First-principles data

r²SCAN gives a neutral Zn vacancy (V_Zn) (7-fold site) in Ca3RhZn3 (P-1) (cell size N_atoms = 28) a density of states within about 0.4 eV of the Fermi level of 0.569 states/eV per atom. r2SCAN+D3(BJ) predicts that TaVCdBr6 (Cm) has a density of states within about 0.4 eV of the Fermi level of 0.132 states/eV per atom, a spin polarisation near the Fermi level of 43.66 % and a largest spin moment on one atom of 2.100 μB.